We ran DFT-r2SCAN on Cu1 Dy2 O14 S2 Te2 (011) (P-1, triclinic) (outermost layer a half-occupied layer of O, subsurface a half-occupied layer of S2O2, O, a half-occupied layer of O and Dy) (remark: 4f levels left out) and found that its mean tensile surface stress (τ11 + τ22)/2 is 0.5 N/m. We ran DFT-r2SCAN on the (111) surface of UV2Al20 (Fd-3m) (ending in 3 Al over 3 Al and U and, on the other side, ending in 6 Al over 3 Al) and found that its average surface formation energy is 1.30 J/m^2 and its average tensile surface stress (τ11 + τ22)/2 is 1.6 N/m.